| crystal | case | theory | remark | result |
|---|---|---|---|---|
| (10-10) face of beta-Si3N4 carrying 4.5 NH2 and 4.5 NH groups per square nanometer | etch step (*N)2SiF2 + HF(g) + HF(g) → (*N)SiF3 + *NH + HF(g) (HF breaking the Si-N back bond, with a second HF as the proton's relay; once the site has reacted with 1 HF), 1.32 nm² cell | rev-vdW-DF2//r2SCAN+rVV10 | not checked against measurements; other bonds change too | reaction energy ΔE at the most favourable site found (isolated reactants to isolated products) -1.06 eV |
| surface reaction BH3_ads → BH2_ads + H_ads on Mo(321) with 16.2 × 10¹⁴ cm⁻² of preadsorbed B | 1.11 nm² cell | r2SCAN+rVV10//rev-vdW-DF2 | not checked against measurements; the search may have missed a lower arrangement of the layer | reaction energy at infinite separation of the adsorbed species -0.18 eV |
| the reaction (EtCp)* → cyclo[C(CH2CH2)CHCHCHCH]* + H* on Al/Ru-terminated RuAl(110) | - | RPBE//rev-vdW-DF2 | not checked against measurements | reaction energy at infinite separation of the adsorbed species 0.03 eV |
| clean (0001)-oriented surface of La2O3 in the hexagonal phase | ligand transfer O* + Hhfac → O-H* + hfac*, which hands hfac to a top La atom (originally bonded to 6 O), 1.20 nm² cell | r2SCAN+rVV10 | not checked against measurements | energy of reaction, separated reactants to product -2.35 eV |
| elementary step AlH2Cl* → AlHCl* + H* on D0₂₃-type ZrAl3(110) with Al termination | - | optB88-vdW//rev-vdW-DF2 | this method puts whole depositions too far uphill | reaction energy at infinite separation of the adsorbed species 0.22 eV |
| amorphous phase of Zn2SiO4 | reaction Si-O + HCl → Si-Cl + H-O of one molecule with one Si-O bond, at one 1.63 Å bond picked for a low transition state, with the attacked Si bonded to 4 O, and the leaving O to 1 Si and 2 Zn at angles of 98° and 110° to the bond | PBE0-D3(BJ) on r2SCAN+rVV10 geometries | the same calculation in r2SCAN+rVV10 missed its lab check on reaction energies; a learned potential made the glass; other bonds change too; the search is unsure in glasses with a metal; the molecule splits at another bond first | reaction energy relative to the gas-phase molecule and the pristine glass (negative = exothermic) 1.44 eV |
| amorphous Al3O3N | reaction Al-N + NH3 → Al-NH2 + H-N of one molecule with one Al-N bond, at one 2.04 Å bond picked for a low transition state, with the attacked Al bonded to 1 O and 3 N, and the leaving N to 4 Al at angles of 107°, 110° and 112° to the bond | rev-vdW-DF2 on r2SCAN+rVV10 geometries | the same calculation in r2SCAN+rVV10 missed its lab check on reaction energies; a learned potential made the glass; other bonds change too; the search is unsure in glasses with a metal | reaction energy relative to the gas-phase molecule and the pristine glass (negative = exothermic) 0.38 eV |
| reaction CpH* → (Cp)* + H* on Al/Cu-terminated θ-CuAl2(101) | - | rev-vdW-DF2 | not checked against measurements | reaction energy at infinite separation of the adsorbed species -0.37 eV |
| the reaction N2H4* + Br* → NH2NH* + HBr* on Mo/N-terminated β-Mo2N(001) | - | rev-vdW-DF2 | not checked against measurements | reaction energy at infinite separation of the adsorbed species 1.56 eV |
| chlorinated (-111)-oriented slab of monoclinic HfO2 with 9.2 × 10¹⁴ chlorine atoms per cm² | ligand transfer Cl* + Hacac → acac* + HCl, which hands acac to a top Hf atom (originally bonded to 4 O and 3 Cl), 1.31 nm² cell | RPBE//r2SCAN+rVV10 | not checked against measurements; a far lower form of the product probably exists; includes the strain of a crowded layer | energy of the separated products relative to the separated reactants 1.16 eV; ΔE from separated reactants to adsorbed products, prior to desorption 1.12 eV; desorption energy of the product molecule 0.04 eV |
| uncovered MgO (100) crystal face | etch step PF3(g) → F (on 2 Mg) + PF2 (on 2 Mg and 1 O), with the surface's Mg-O parted (PF3 breaking its P-F bond), 1.41 nm² cell | HSE06-D3(BJ)//r2SCAN+rVV10 | not checked against measurements; the product is barely a minimum | relative energy of the product (separated reactants = 0) -0.35 eV |
| the reaction MoCl5* + H* → MoCl4* + HCl* on Mo/Si-terminated tetragonal MoSi2(110) | - | RPBE//rev-vdW-DF2 | this method puts whole depositions too far uphill | reaction energy at infinite separation of the adsorbed species 0.58 eV |
| the reaction Co(tmeda)Cl* → Co(tmeda)* + Cl* on Co/Si-terminated CoSi2(110) | tmeda: tetramethylethylenediamine | optB88-vdW//rev-vdW-DF2 | this method puts whole depositions too far uphill | reaction energy at infinite separation of the adsorbed species -0.45 eV |
| the reaction SiHCl3* → SiHCl2* + Cl* on Si-terminated NiSi2(111) precovered with 5.2 CH2CHCH2 per nm² | 1.15 nm² cell | RPBE//rev-vdW-DF2 | not checked against measurements; the surface itself rearranges; the layer has a lower arrangement that the search missed; the search may have missed a lower arrangement of the layer | reaction energy at infinite separation of the adsorbed species 1.52 eV |
| dissociation of adsorbed Al(iPr-amd)(C2H5) into adsorbed Al(C2H5) and adsorbed iPr-amd on Al-terminated NiAl(100) | iPr-amd: N,N'-diisopropylacetamidinate | RPBE//rev-vdW-DF2 | this method puts whole depositions too far uphill | reaction energy at infinite separation of the adsorbed species -1.24 eV |
| reaction Al(N(CH3)2)2(iPr-amd)* → Al(N(CH3)2)(iPr-amd)* + N(CH3)2* on Al-terminated Ni2Al3(10-11) | iPr-amd: N,N'-diisopropylacetamidinate | r2SCAN+rVV10//rev-vdW-DF2 | this method puts whole depositions too far uphill | reaction energy at infinite separation of the adsorbed species -0.66 eV |
| a-Si:H (10% H, H12Si108 cell) | reaction Si-Si + H2S → Si-SH + H-Si of one molecule with one Si-Si bond, at one 2.36 Å bond picked as typical, with the attacked Si bonded to 4 Si, and the leaving Si to 4 Si at angles of 88°, 102° and 111° to the bond | rev-vdW-DF2 on r2SCAN+rVV10 geometries | the same calculation in r2SCAN+rVV10 missed its lab check on reaction energies; a learned potential made the glass; other bonds change too; some cells of the glass have a lower form | reaction energy relative to the gas-phase molecule and the pristine glass (negative = exothermic) 1.50 eV |
| the reaction SiH3Cl* → SiH3* + Cl* on Co/Si-terminated CoSi(100) precovered with 4.3 PF3 per nm² | 1.17 nm² cell | rev-vdW-DF2 | not checked against measurements; it may split as it lands | reaction energy at infinite separation of the adsorbed species -0.23 eV |
| Si(100)-(2×1) surface with every surface dimer terminated by one F per atom | etch step (*Si)2SiF2 + Br(g) → (*Si)SiBrF2 + *Si• (Br• breaking the Si-Si back bond; once the site has reacted with 1 F2), 1.18 nm² cell | rev-vdW-DF2//r2SCAN+rVV10 | not checked against measurements; the path was followed in a higher electronic state; without the halogen atom's spin-orbit coupling | energy of reaction, separated reactants to product -1.39 eV |
| reaction H2O2* → 2 OH* on Ir(111) precovered with 1.9 (MeCp) per nm² | 1.61 nm² cell | r2SCAN+rVV10//rev-vdW-DF2 | not checked against measurements | reaction energy at infinite separation of the adsorbed species -2.73 eV |
| the reaction SiH3CH3* → CH3* + SiH3* on Si-terminated PtSi(011) (axes b < a < c) precovered with 15.8 Si per nm² | 1.58 nm² cell | r2SCAN+rVV10//rev-vdW-DF2 | not checked against measurements; the surface itself rearranges; the layer rearranges into a lower form than its reference; the search may have missed a lower arrangement of the layer | reaction energy at infinite separation of the adsorbed species -1.25 eV |
| clean Ge(001)-(2×1) | reaction GeH3C4H9(g) → GeH2C4H9* + H* (dissociative adsorption) at neighbouring atoms of two dimers in one row (bare Ge and bare Ge), 2.56 nm² cell | HSE06-D3(BJ)//r2SCAN+rVV10 | not checked against measurements; a state with two lone dangling bonds may have a lower, spin-polarized form | product energy referenced to the separated reactants -1.86 eV |
| amorphous phase of ZrO2 | reaction Zr-O + H2S → Zr-SH + H-O of one molecule with one Zr-O bond, at one 2.01 Å bond picked for a low transition state, with the attacked Zr bonded to 6 O, and the leaving O to 3 Zr at angles of 99° and 151° to the bond | r2SCAN on r2SCAN+rVV10 geometries | the same calculation in r2SCAN+rVV10 missed its lab check on reaction energies; a learned potential made the glass; other bonds change too; the search is unsure in glasses with a metal; the attacked bond doesn't fully break | reaction energy relative to the gas-phase molecule and the pristine glass (negative = exothermic) 0.81 eV |
| InAs(110) at zero adsorbate coverage | etch step (*AsH)(*Cl)InCl2 → the surface without it + InCl3(g) (InCl3 leaving; once the site has reacted with 3 HCl), 1.57 nm² cell | ωB97M-V//r2SCAN+rVV10 | not checked against measurements; it's only for a move to another site | reaction energy with the adsorbed products as the final state 0.00 eV |